Relaxed structures from a DFT study of Cl on C's site next to Ga on Si's site in SiC (P63mc); 4H polytype

They can include metastable forms, forms that only their symmetry keeps from distorting, and reference structures, such as a clean host or a free molecule. Many lattices were held, and may come from another functional. Learned potentials proposed many of the starting structures, and made any amorphous part.

A supercell with the defect (47 C, 1 Cl, 1 Ga and 47 Si atoms, charge -1, net moment 1 μB), relaxed in r2SCAN:
96
Lattice="9.2337 5.3311 0 -9.2337 5.3311 0 0 5.3311 10.0772" pbc="T T T"
Si 0.004 0.007 0.005
Si -1.531 2.671 0.003
Si 1.54 2.673 0.001
Si -6.157 5.321 0.003
Si -0.007 5.341 0.002
Si 1.531 8.004 0.004
C 2.965 5.392 1.843
C 6.268 5.391 1.84
C -4.616 7.868 1.847
C -1.523 2.679 1.891
C 1.543 2.673 1.882
C -6.16 5.311 1.887
C -3.077 5.309 1.885
C -0.023 5.337 1.894
C -1.541 8 1.882
C 1.522 8.014 1.894
C 4.612 7.982 1.873
C 0.021 10.671 1.891
Ga 4.619 4.441 2.205
Si 0.01 1.786 2.519
Si -4.618 4.422 2.512
Si -1.544 4.441 2.534
Si 1.517 4.455 2.502
Si -6.158 7.09 2.508
Si -3.074 7.086 2.508
Si -0.009 7.114 2.521
Si 3.056 7.118 2.499
Si 6.171 7.117 2.499
Si -1.518 9.782 2.503
Si 1.542 9.777 2.535
C -1.549 4.437 4.424
C 1.503 4.447 4.41
C -6.211 7.094 4.379
C -3.024 7.087 4.383
C -0.005 7.112 4.416
C 3.055 7.132 4.41
C 6.152 7.155 4.385
C -1.491 9.749 4.387
C 4.613 9.726 4.391
C 1.552 9.781 4.424
C 0.021 12.455 4.402
Cl -4.621 9.779 4.516
Si -0.047 5.342 5.042
Si -7.693 7.996 5.036
Si -1.544 7.996 5.034
Si 1.511 8.031 5.043
Si 4.616 7.991 5.037
Si -3.121 5.321 5.072
Si 2.816 5.48 5.139
Si 7.715 7.993 5.057
Si 0.019 10.689 5.054
Si 3.124 10.661 5.075
Si -2.574 10.953 5.245
Si -4.621 7.321 5.284
C 0.001 5.336 6.927
C -1.544 8.001 6.922
C 1.53 7.993 6.931
C 4.616 7.991 6.928
C -6.183 10.673 6.948
C 0.016 10.655 6.94
C -1.528 13.347 6.948
C 1.539 13.329 6.924
C -4.62 8.015 6.996
C 3.044 10.628 6.961
C 6.189 10.634 6.96
C -3.076 10.663 6.985
Si 4.614 11.515 7.504
Si -1.514 11.566 7.546
Si -1.537 6.217 7.555
Si 1.511 6.235 7.577
Si -6.162 8.884 7.565
Si -3.081 8.886 7.568
Si 0 8.896 7.562
Si 3.063 8.877 7.57
Si 6.169 8.884 7.573
Si -4.62 11.547 7.554
Si 1.534 11.542 7.56
Si -0.001 14.23 7.564
C -1.519 6.235 9.437
C -4.621 11.526 9.433
C 4.616 11.534 9.444
C 1.52 11.569 9.442
C 1.538 6.226 9.46
C -6.164 8.883 9.453
C -3.072 8.879 9.458
C 0 8.895 9.454
C 3.08 8.878 9.46
C 6.151 8.878 9.462
C -1.536 11.557 9.456
C 0 14.228 9.457
Si 3.054 10.679 10.049
Si 6.18 10.678 10.049
Si -3.072 10.654 10.074
Si -4.617 13.288 10.062
Si -1.538 13.328 10.076
Si 4.616 13.309 10.059

A supercell with the defect (47 C, 1 Cl, 1 Ga and 47 Si atoms, charge -1, net moment 1 μB), relaxed in HSE06:
96
Lattice="9.2337 5.3311 0 -9.2337 5.3311 0 0 5.3311 10.0772" pbc="T T T"
Si 0.004 0.007 0.005
Si -1.531 2.671 0.003
Si 1.539 2.674 0.001
Si -6.157 5.322 0.002
Si -0.007 5.341 0.002
Si -1.538 7.997 -0.001
Si 1.531 8.005 0.004
C 2.965 5.392 1.843
C 6.268 5.391 1.84
C -4.616 7.869 1.847
C -1.522 2.68 1.891
C 1.543 2.673 1.882
C -6.16 5.31 1.886
C -3.077 5.308 1.885
C -0.023 5.337 1.894
C -1.541 8 1.883
C 1.522 8.014 1.893
C 4.612 7.983 1.873
C 0.022 10.672 1.892
Ga 4.618 4.441 2.204
Si 0.01 1.786 2.519
Si -4.618 4.422 2.512
Si -1.544 4.441 2.533
Si 1.516 4.455 2.502
Si -6.158 7.089 2.508
Si -3.074 7.085 2.508
Si -0.009 7.114 2.52
Si 3.056 7.119 2.499
Si 6.172 7.117 2.499
Si -1.517 9.783 2.503
Si 1.543 9.777 2.535
C -1.548 4.437 4.424
C 1.502 4.447 4.41
C -6.212 7.092 4.38
C -3.024 7.085 4.384
C -0.004 7.111 4.416
C 3.054 7.132 4.41
C 6.153 7.156 4.385
C -1.49 9.749 4.388
C 4.613 9.728 4.392
C 1.552 9.779 4.423
C 0.02 12.454 4.403
Cl -4.624 9.78 4.522
Si -0.047 5.342 5.041
Si -7.694 7.995 5.035
Si -1.543 7.996 5.033
Si 1.511 8.03 5.042
Si 4.616 7.992 5.037
Si -3.118 5.319 5.07
Si 2.815 5.479 5.139
Si 7.715 7.995 5.056
Si 0.021 10.687 5.052
Si 3.121 10.659 5.073
Si -2.571 10.955 5.246
Si -4.621 7.322 5.284
C 0.001 5.336 6.926
C -1.544 8.001 6.922
C 1.53 7.993 6.931
C 4.616 7.991 6.928
C -6.184 10.673 6.949
C 0.015 10.656 6.939
C -1.529 13.346 6.947
C 1.538 13.33 6.924
C -4.62 8.013 6.998
C 3.045 10.629 6.96
C 6.188 10.635 6.959
C -3.075 10.663 6.986
Si 4.614 11.515 7.509
Si -1.514 11.566 7.55
Si -1.537 6.217 7.554
Si 1.511 6.235 7.578
Si -6.163 8.883 7.566
Si -3.081 8.885 7.569
Si 0 8.896 7.561
Si 3.064 8.877 7.569
Si 6.168 8.883 7.573
Si -4.62 11.547 7.554
Si 1.534 11.543 7.559
Si -0.001 14.23 7.564
C -1.519 6.236 9.436
C -4.621 11.525 9.432
C 4.616 11.533 9.445
C 1.52 11.57 9.441
C 1.538 6.226 9.461
C -6.165 8.884 9.453
C -3.072 8.879 9.458
C 0.001 8.895 9.453
C 3.08 8.879 9.46
C 6.151 8.878 9.462
C -1.536 11.558 9.458
C -0.001 14.228 9.456
Si 3.053 10.68 10.048
Si 6.181 10.679 10.048
Si -3.072 10.654 10.073
Si -4.617 13.287 10.061
Si 4.616 13.309 10.059

A supercell with the defect (47 C, 1 Cl, 1 Ga and 47 Si atoms, charge -1, net moment 1 μB), relaxed in PBEsol:
96
Lattice="9.2337 5.3311 0 -9.2337 5.3311 0 0 5.3311 10.0772" pbc="T T T"
Si 0.004 0.007 0.004
Si -1.531 2.669 0.003
Si -6.157 5.323 0.001
Si 1.532 8.004 0.005
C 2.97 5.389 1.849
C 6.264 5.388 1.844
C -1.523 2.677 1.89
C 1.544 2.671 1.88
C -6.161 5.31 1.887
C -3.076 5.307 1.885
C -0.022 5.336 1.891
C -4.615 7.873 1.851
C -1.541 7.998 1.882
C 1.523 8.012 1.894
C 4.612 7.985 1.874
C 0.019 10.671 1.89
Ga 4.619 4.441 2.213
Si 0.01 1.785 2.518
Si -4.618 4.425 2.513
Si -1.542 4.438 2.531
Si 1.516 4.452 2.503
Si -6.159 7.089 2.505
Si -3.072 7.083 2.505
Si -0.009 7.112 2.52
Si 3.058 7.12 2.502
Si 6.169 7.117 2.501
Si -1.517 9.78 2.506
Si 1.539 9.775 2.532
C -1.542 4.429 4.422
C 1.501 4.44 4.407
C -6.209 7.086 4.384
C -3.027 7.076 4.388
C -0.006 7.109 4.414
C 3.059 7.138 4.408
C 6.145 7.158 4.38
C -1.493 9.741 4.386
C 4.613 9.741 4.398
C 1.545 9.777 4.421
C 0.023 12.453 4.399
Cl -4.616 9.766 4.53
Si -0.041 5.341 5.043
Si -7.697 7.994 5.038
Si -1.54 7.995 5.036
Si 1.509 8.025 5.044
Si 4.616 7.994 5.039
Si -3.097 5.306 5.061
Si 2.798 5.49 5.148
Si 7.715 7.98 5.061
Si 3.099 10.648 5.063
Si 0.009 10.689 5.058
Si -4.621 7.385 5.258
Si -2.554 10.967 5.254
C 0 5.335 6.926
C -1.544 8 6.923
C 1.532 7.997 6.931
C 4.616 7.991 6.929
C 3.058 10.639 6.949
C 6.175 10.643 6.948
C 0.02 10.654 6.942
C 1.537 13.331 6.925
C -1.529 13.351 6.949
C -4.621 7.999 6.994
C -6.179 10.67 6.954
C -3.081 10.657 6.988
Si 4.614 11.516 7.537
Si -1.515 11.566 7.538
Si -1.539 6.217 7.551
Si 1.512 6.235 7.573
Si -6.164 8.885 7.566
Si -3.081 8.885 7.57
Si 0.001 8.897 7.562
Si 3.066 8.881 7.567
Si 6.167 8.886 7.571
Si -4.62 11.544 7.555
Si 1.536 11.543 7.557
Si -0.003 14.232 7.566
C -1.52 6.234 9.435
C -4.621 11.528 9.434
C 1.523 11.569 9.44
C 1.538 6.227 9.459
C -6.163 8.884 9.453
C -3.074 8.879 9.458
C -0.001 8.894 9.453
C 3.081 8.882 9.459
C 6.15 8.881 9.461
C 4.617 11.535 9.452
C -1.536 11.558 9.452
C 0.001 14.227 9.458
Si 1.539 8.005 10.075
Si -3.071 10.656 10.07
Si -0.007 10.672 10.076
Si 3.053 10.678 10.053
Si 6.182 10.676 10.053
Si -4.617 13.291 10.061
Si -1.538 13.327 10.073
Si 4.616 13.314 10.063

A supercell with the defect (47 C, 1 Cl, 1 Ga and 47 Si atoms, charge -1, net moment 1 μB), relaxed in RPBE:
96
Lattice="9.2337 5.3311 0 -9.2337 5.3311 0 0 5.3311 10.0772" pbc="T T T"
Si 0.004 0.007 0.004
Si -1.531 2.67 0.003
Si -6.158 5.323 0.001
Si 1.531 8.004 0.005
C 2.963 5.393 1.847
C 6.271 5.393 1.841
C -4.615 7.865 1.849
C -1.522 2.678 1.89
C 1.545 2.672 1.88
C -6.161 5.309 1.887
C -3.076 5.306 1.884
C -0.023 5.336 1.891
C -1.542 7.999 1.881
C 1.521 8.013 1.894
C 4.612 7.984 1.873
C 0.021 10.671 1.89
Ga 4.619 4.441 2.209
Si 0.011 1.785 2.518
Si -4.618 4.424 2.512
Si -1.542 4.439 2.532
Si 1.514 4.452 2.502
Si -6.16 7.087 2.505
Si -3.072 7.082 2.505
Si -0.009 7.113 2.52
Si 3.057 7.121 2.501
Si 6.171 7.119 2.5
Si -1.516 9.78 2.504
Si 1.539 9.776 2.534
C -1.544 4.43 4.423
C 1.501 4.44 4.406
C -6.209 7.088 4.382
C -3.026 7.079 4.386
C -0.005 7.109 4.414
C 3.059 7.137 4.408
C 6.144 7.157 4.379
C -1.494 9.74 4.384
C 4.613 9.739 4.397
C 1.545 9.779 4.423
C 0.025 12.454 4.398
Cl -4.616 9.767 4.536
Si -0.042 5.341 5.043
Si -7.696 7.995 5.038
Si -1.54 7.995 5.036
Si 1.509 8.025 5.044
Si 4.616 7.993 5.039
Si -3.101 5.308 5.062
Si 2.799 5.489 5.147
Si 7.715 7.979 5.062
Si 0.007 10.691 5.058
Si 3.102 10.65 5.064
Si -4.621 7.372 5.263
Si -2.546 10.971 5.257
C 0 5.336 6.926
C -1.543 8.001 6.923
C 1.532 7.996 6.931
C 4.616 7.991 6.929
C 0.021 10.653 6.943
C 1.537 13.33 6.924
C -4.621 8.002 6.996
C 3.055 10.637 6.951
C 6.178 10.642 6.951
C -6.18 10.67 6.955
C -3.082 10.656 6.989
C -1.529 13.353 6.951
Si 4.614 11.515 7.532
Si -1.515 11.566 7.536
Si -1.538 6.217 7.551
Si 1.512 6.235 7.574
Si -6.164 8.884 7.567
Si -3.081 8.885 7.57
Si 0.001 8.897 7.563
Si 3.066 8.88 7.567
Si 6.167 8.886 7.572
Si -4.62 11.544 7.555
Si 1.535 11.543 7.557
Si -0.002 14.232 7.566
C -1.519 6.235 9.434
C -4.621 11.527 9.434
C 1.521 11.57 9.44
C 1.538 6.227 9.459
C -6.164 8.883 9.453
C -3.073 8.878 9.459
C 0 8.894 9.454
C 3.081 8.882 9.459
C 6.149 8.881 9.461
C 4.617 11.534 9.451
C -1.536 11.558 9.451
C 0.001 14.228 9.458
Si 1.539 8.005 10.075
Si -3.07 10.656 10.07
Si -0.008 10.672 10.076
Si 3.051 10.679 10.051
Si 6.183 10.677 10.051
Si -4.617 13.289 10.06
Si -1.538 13.327 10.072
Si 4.616 13.313 10.062
